Crystal  Case  Functional  Remark  ΔEB(Ru 3d5/2) relative to the substrate line [eV]
bare RuAl(110)  surface Ru atom (bonded to 6 Al and 4 Ru, and to C and Si of the adsorbate; 0.3 Å above the adsorbate-free surface's top heavy atom) beside reacted SiMe3F (split into C2H6FSi (on Ru) and CH3 (on Ru)), coverage 1.00 per nm²  RPBE ΔSCF on r2SCAN+rVV10 geometries  its lab check passed, but had no case like this; other products may be lower  0.45